- the gas-phase oxidative addition Co(CO)2(NO) + HBr → CoHBr(CO)2(NO): ωB97M-V//ωB97X-D3(BJ) (remark: this method missed its lab check on activation energies; spin-contaminated) singlet TS enthalpy relative to isolated reactants (T = 298 K) -8.7 kJ/mol
- the gas-phase oxidative addition IrCl3 + CH3CH2I → Ir(C2H5)Cl3I: ωB97M-V//ωB97X-D3(BJ) (remark: this method missed its lab check on activation energies; part of the path wasn't followed, so the barrier may be higher; strong spin-orbit coupling is left out; backside and radical paths weren't searched) singlet TS enthalpy relative to isolated reactants (T = 298 K) -12.6 kJ/mol
- the gas-phase silylation CoCl2 + SiH2Cl2 → Co(SiHCl2)Cl + HCl: PBE0-D3(BJ)//ωB97X-D3(BJ) (remark: not checked against measurements; the saddle lies below the separated products) transition-state enthalpy relative to the free reactants at 298 K for the quartet pathway 124.3 kJ/mol
- gas-phase metathesis (MeCp)PtMe₃ + SiCl4 → (MeCp)PtMe₂Cl + SiCl3CH3: r2SCAN-D4//ωB97X-D3(BJ) (remark: not checked against measurements; part of the path wasn't followed, so the barrier may be higher) singlet TS enthalpy relative to isolated reactants (T = 298 K) 165.5 kJ/mol
- the gas-phase protolysis Ta(OH)2Cl3 + H2O → Ta(OH)3Cl2 + HCl: r2SCAN-D4//ωB97X-D3(BJ) (remark: the same calculation in ωB97M-V missed its lab check on activation energies; the saddle lies below the separated products) singlet TS enthalpy relative to isolated reactants (T = 298 K) -12.3 kJ/mol
- the gas-phase protolysis Al(CH3CH(CH3)O)(CH3)(OH) + H2O → Al(CH3CH(CH3)O)(OH)2 + CH4: ωB97M-V//ωB97X-D3(BJ) (remark: this method missed its lab check on activation energies) singlet TS enthalpy relative to isolated reactants (T = 298 K) -3.1 kJ/mol
- homogeneous gas reaction in which SiHBr3 and AlH3 swap ligands to yield SiH2Br2 and AlH2Br: PW6B95-D3(BJ)//ωB97X-D3(BJ) (remark: not checked against measurements) singlet TS enthalpy relative to isolated reactants (T = 298 K) -6.1 kJ/mol
- gas-phase oxidative addition of SiH2Cl2 to CoH(PF3)3 to form CoH(SiH2Cl)Cl(PF3)3: ωB97M-V//ωB97X-D3(BJ) (remark: this method missed its lab check on activation energies) singlet TS enthalpy relative to isolated reactants (T = 298 K) -10.8 kJ/mol
- gas-phase silylation reaction NiCl2 + SiHCl3 → Ni(SiCl3)Cl + HCl: PBE0-D3(BJ)//ωB97X-D3(BJ) (ωB97X-V for some structures) (remark: not checked against measurements; the saddle lies below the separated products) singlet TS enthalpy relative to isolated reactants (T = 298 K) 78.1 kJ/mol
- SiHCl2OH + H2O → SiHCl(OH)2 + HCl (gas-phase protonolysis): PW6B95-D3(BJ)//ωB97X-D3(BJ) (remark: the same calculation in ωB97M-V missed its lab check on activation energies; part of the path wasn't followed, so the barrier may be higher) singlet TS enthalpy relative to isolated reactants (T = 298 K) 50.9 kJ/mol
- homogeneous gas reaction in which PtCl2(CO)2 and Al(C2H5)3 swap ligands to yield Pt(C2H5)Cl(CO)2 and Al(C2H5)2Cl: PW6B95-D3(BJ)//ωB97X-D3(BJ) (remark: not checked against measurements) singlet TS enthalpy relative to isolated reactants (T = 298 K) -13.8 kJ/mol
- gas-phase ligand exchange Ir(hfac)(CO)2 + SiH2Cl2 → IrCl(CO)2 + SiH2ClOC(CF3)(CHC(CF3)(O)), hfac: hexafluoroacetylacetonate: r2SCAN-D4//ωB97X-D3(BJ) (remark: not checked against measurements; the saddle lies below the separated products) singlet TS enthalpy relative to isolated reactants (T = 298 K) 97.1 kJ/mol
- SiH3CH3 + H2 → SiH4 + CH4 (gas-phase protonolysis): PBE0-D3(BJ)//ωB97X-D3(BJ) (remark: the same calculation in ωB97M-V missed its lab check on activation energies) singlet TS enthalpy relative to isolated reactants (T = 298 K) 285.1 kJ/mol
- gas-phase abstraction Rh(MeCp)(chd) + OH → Rh(cyclo[CH2CHCHCHCHCH])(MeCp) + H2O, chd: 1,3-cyclohexadiene: PW6B95-D3(BJ)//ωB97X-D3(BJ) (remark: the same calculation in ωB97M-V missed its lab check on activation energies; part of the path wasn't followed, so the barrier may be higher) H(TS) − H(separated reactants) at 298 K on the doublet (S = 1/2) surface -67.2 kJ/mol
- the gas-phase abstraction Rh(C2H4)2(acac) + Cl → Rh(CH3C(O)CHC(CH2)O)(C2H4)2 + HCl, acac: acetylacetonate: ωB97M-V//ωB97X-D3(BJ) (remark: this method missed its lab check on activation energies; a lower saddle may exist) H(TS) − H(separated reactants) at 298 K on the doublet (S = 1/2) surface -11.3 kJ/mol
- Cu(acac)2(g) + O(g) → Cu(CH3C(O)CHC(CH2)O)(acac)(g) + OH(g), acac: acetylacetonate: PW6B95-D3(BJ)//ωB97X-D3(BJ) (remark: the same calculation in ωB97M-V missed its lab check on activation energies) H(TS) − H(separated reactants) at 298 K on the doublet (S = 1/2) surface 88.8 kJ/mol
- homogeneous gas reaction in which SnH2(CH3)2 and BH3 swap ligands to yield SnH3(CH3) and BH2CH3: ωB97M-V//ωB97X-D3(BJ) (remark: not checked against measurements) singlet TS enthalpy relative to isolated reactants (T = 298 K) 27.2 kJ/mol
- gas-phase ligand exchange TaH3Cp2 + Al(CH3)3 → TaH2(CH3)Cp2 + AlH(CH3)2: ωB97M-V//ωB97X-D3(BJ) (remark: not checked against measurements) singlet TS enthalpy relative to isolated reactants (T = 298 K) 112.2 kJ/mol
- homogeneous gas reaction in which NbBr5 and SiCl4 swap ligands to yield NbBr4Cl and SiBrCl3: PW6B95-D3(BJ)//ωB97X-D3(BJ) (remark: not checked against measurements) singlet TS enthalpy relative to isolated reactants (T = 298 K) 83.5 kJ/mol
- gas-phase transfer of the ethyl ligand from CpRu(CO)2Et to GeH4, yielding CpRu(CO)2H and GeH3CH2CH3: PBE0-D3(BJ)//ωB97X-D3(BJ) (remark: not checked against measurements; part of the path wasn't followed, so the barrier may be higher) singlet TS enthalpy relative to isolated reactants (T = 298 K) 179.0 kJ/mol
- gas-phase protolysis Ni(CH2CHCH2)Cp + PH3 → Ni(CH2CHCH2)(PH2) + CpH: r2SCAN-D4//ωB97X-D3(BJ) (remark: the same calculation in ωB97M-V missed its lab check on activation energies; the saddle lies below the separated products) singlet TS enthalpy relative to isolated reactants (T = 298 K) 68.4 kJ/mol
- gas-phase protolysis Ni(CH2CHCH2)Cp + (CH3)3CNH2 → Ni((CH3)3CNH)Cp + CH3CHCH2: PW6B95-D3(BJ)//ωB97X-D3(BJ) (remark: the same calculation in ωB97M-V missed its lab check on activation energies) singlet TS enthalpy relative to isolated reactants (T = 298 K) 78.5 kJ/mol
- gas-phase protolysis NiCp2 + CH3C(O)OH → Ni(CH3C(O)O)Cp + CpH: ωB97M-V//ωB97X-D3(BJ) (remark: this method missed its lab check on activation energies) transition-state enthalpy relative to the separated reactants at 298 K for the triplet pathway 70.9 kJ/mol
- Ru(OH)F4 + H2O → Ru(OH)2F3 + HF (gas-phase protonolysis): r2SCAN-D4//ωB97X-D3(BJ) (remark: the same calculation in ωB97M-V missed its lab check on activation energies; the saddle lies below the separated products; spin-contaminated) H(TS) − H(separated reactants) at 298 K on the doublet (S = 1/2) surface -1.5 kJ/mol